Computed values

r2SCAN+rVV10 gives the reaction Si-O + H2O → Si-OH + H-O of one molecule with one Si-O bond in glassy SiO2 of low density (at one 1.63 Å bond picked as typical, with the attacked Si bonded to 4 O, and the leaving O to 2 Si at an angle of 127° to the bond) (remark: the glass is a bond-switching model; other bonds change too) a zero-point vibrational energy correction to the reaction energy (isolated molecule and bare glass as reactants) of 0.14 eV.
r2SCAN+rVV10 predicts that the reaction BCl3(g) → BCl2* + Cl* (dissociative adsorption) at two top atoms that surface each other across a trough (bare Si and bare Si) on otherwise hydrogen-terminated Si(110) surface (1.25 nm² cell) has a ΔZPE of reaction (separated reactants → product) of 0.04 eV.
r2SCAN+rVV10 gives the reaction Si-O + H2O → Si-OH + H-O of one molecule with one Si-O bond in Zn2SiO4 glass (at one 1.59 Å bond picked for a low product, with the attacked Si bonded to 4 O, and the leaving O to 1 Si and 1 Zn at an angle of 145° to the bond) (remark: a learned potential made the glass; other bonds change too; the molecule splits at another bond first) a zero-point vibrational energy correction to the reaction energy (isolated molecule and bare glass as reactants) of 0.12 eV.
r2SCAN+rVV10 predicts that the etch step (*Ge)(*GeH)(*Si)SiH + F2(g) → (*Ge)(*Si)SiHF + *GeHF (F2 breaking the Si-Ge dimer bond) on Si0.5Ge0.5(100) 2×1 with a single H bonded to each dimer atom (at a site where one Si atom starts bonded to H at 1.49, Si at 2.36, Ge at 2.40, Ge at 2.45 Å, 1.22 nm² cell) (remark: one random arrangement of the alloy) has a ΔZPE of reaction (separated reactants → product) of 0.07 eV.